- ScNaTe2 (P-42_1m), using the ScAgTe2 cell parameters: r²SCAN calculated smallest direct gap 0.871 eV
- C49 titanium disilicide (Cmcm), under biaxial strain of -1% in the (100) plane: HSE lowest optical phonon at the zone centre (negative if imaginary) 199.7 cm⁻¹
- ScZr3 (Pmm2), using the YZr3 cell parameters: r²SCAN calculated band gap 0.00 eV
- Zr2MoRh (P4/mmm): SevenNet-l3i5 (machine-learned potential) lowest optical phonon at the zone centre (negative if imaginary) 81.41 cm⁻¹
- ThSe2Cl2 (C2/m), +3% biaxial strain in (001), no Poisson relaxation: MACE-MPA-0+D3(BJ) (machine-learned potential) energy relative to the unstrained cell 12.34 meV/atom, mean in-plane stress, positive in tension 2.148 GPa
- Sn6Se2Te3S (C2): SevenNet-l3i5 (machine-learned potential) energy of formation -0.35 eV/atom
- MgCaPt2Al2 (P-3m1): GGA-PBEsol resistivity times mean free path, ρλ (in the basal plane) 10.35 10⁻¹⁶ Ω m², resistivity times mean free path, ρλ (along c) 14.93 10⁻¹⁶ Ω m², Poisson's ratio (Hill average) 0.293, longitudinal speed of sound in a polycrystal 4.136 km/s, transverse speed of sound in a polycrystal 2.239 km/s, elastic Debye temperature 281.0 K
- Zn2SSe (P-4m2), under biaxial strain of +0.8% in the (001) plane: GGA-PBEsol lowest optical phonon at the zone centre (negative if imaginary) 61.85 cm⁻¹, mean electronic relative permittivity 6.757, long-wavelength refractive index (mean over directions) 2.599, birefringence (extraordinary less ordinary index) -0.021
- cubic indium monophosphide (F-43m), under biaxial strain of +2% in the (110) plane: DFT-LDA lowest optical phonon at the zone centre (negative if imaginary) 291.6 cm⁻¹
- kesterite Ag2ZnGeSe4: PET-OMAD-S (machine-learned potential) mean lattice thermal conductivity at 300 K 0.869 W/(m K), lattice thermal conductivity across the c axis at 300 K 0.894 W/(m K), lattice thermal conductivity along the c axis at 300 K 0.819 W/(m K), mean lattice thermal conductivity at 300 K with a single isotope of each element 0.872 W/(m K)
- MgCd2Sn2Se5 (R3m): HISS (remark: doubtful) calculated band gap 0.31 eV
- Mg4STe3 (R3m): PET-OMAD-S (machine-learned potential) bulk modulus 38 GPa
- InGa3P4 (P3m1), under biaxial strain of -1.2% in the (10-10) plane: GFN1-xTB (tight binding) energy relative to the unstrained cell 3.056 meV/atom, mean in-plane stress, positive in tension -1.784 GPa
- FrRb3TeSe (I2_12_12_1): r²SCAN density 3.765 g/cm³, mean distance to the nearest neighbour 3.600 Å, lattice constant a 8.471 Å, lattice constant b 8.477 Å, lattice constant c 16.85 Å, mean distance from Te to its 8 nearest neighbours 3.733 Å
- NbNiSn (F-43m), at 4.5 GPa: r²SCAN (remark: without LO-TO splitting) top optical phonon 231 cm-1
- TaV2Ru3Co3Pt3 (P-1): HSEsol density of states within about 0.4 eV of the Fermi level 0.352 states/eV per atom, energy of mixing from VRuCoPt and TaRuCoPt in the Pmmm structure 14.45 meV/atom
- ZrV2S4Se2 (P-3m1), -2.25% biaxial strain in the (0001) plane: r2SCAN+rVV10 density of states within about 0.2 eV of the Fermi level 0.327 states/eV per atom, spin polarisation near the Fermi level 79.99 %, largest spin moment on one atom 1.224 μB, energy relative to the unstrained cell 9.972 meV/atom, mean in-plane stress, positive in tension -3.736 GPa
- RhGaBr6 (C2): N12 (remark: doubtful) hole mass (harmonic mean over directions) 2.264 m_e
- NaCu3O2 (P2): HSE calculated band gap 2.39 eV
- α-cristobalite GeO2 (P41212): r²SCAN density 3.935 g/cm³, mean distance to the nearest neighbour 1.745 Å, lattice constant a 4.983 Å, lattice constant c 7.113 Å, mean distance from the Ge site to its 4 nearest neighbours 1.745 Å; vs experiment: a = 4.99, c = 7.06 Å (α-cristobalite type); GeO2 (phase not stated): density = 4.25 g/cm³
- HfTi3Ge2C6 (P3m1): PET-MAD-S 1.6+D3(BJ) (machine-learned potential) bulk modulus 156 GPa
- Cd3BeS2Te2 (R3m): GGA-PBEsol lowest optical phonon at the zone centre (negative if imaginary) 24.53 cm⁻¹
- Zr2Ge (P4/nmm): r2SCAN+D3(BJ)-ATM+SOC volume 19.9 Å³/atom
- GaBiSe4 (Cmmm): GGA-PBEsol (remark: without LO-TO splitting) top optical phonon 192 cm-1
- YScSbAsO8 (I-4m2): r²SCAN volume 13.0 Å³/atom
- Pt6SiGe3 (C2/m), +0.8% [100] uniaxial strain: PET-OMAD-S (machine-learned potential) volume 15.6 Å³/atom
- Cs2Cd2SSe2 (C2/m), +1% biaxial strain in the (100) plane: SevenNet-0+D3(BJ) (machine-learned potential) lowest optical phonon at the zone centre (negative if imaginary) 33.52 cm⁻¹
- Ga2Al2B2Sb5P (C2): M06 calculated band gap 1.17 eV
- ZrPtGe2 (P4/nmm): GGA-PBEsol lowest optical phonon at the zone centre (negative if imaginary) 77.99 cm⁻¹, resistivity from phonons at 300 K (in the basal plane) 26.28 μΩ cm, resistivity from phonons at 300 K (along c) 44.97 μΩ cm, electron-phonon coupling constant λ 0.568, electrons' mean free path at 300 K 5.213 nm
- MgHfIrGa (F-43m): GGA-PBEsol energy of formation -0.56 eV/atom
- rhombohedral barium titanium oxide, under biaxial strain of +2% in the (10-10) plane: mBEEF energy relative to the unstrained cell 5.601 meV/atom, mean in-plane stress, positive in tension 3.326 GPa
- ScRh3B2 (P6/mmm): GGA-PBEsol lowest optical phonon at the zone centre (negative if imaginary) -38.20 cm⁻¹